According to PBEsol, ScIn₂N₃ in P-3m1 ((0001) in-plane biaxial strain of -1.5%) has a lowest q = 0 optical phonon frequency ν_opt (minus sign if imaginary) of 110.5 1/cm.

According to PBEsol, Zn₃HgS₂Se₂ in R3m has a V/N of 22.3 Å³/atom.